HSEsol gives a (110)-cut slab of MgSc3In2 (≈8 Å thick, In → Ga substitution at the outermost In sites) a mean density of states in a window of roughly ±0.2 eV centred on EF of 0.806 states/eV per atom.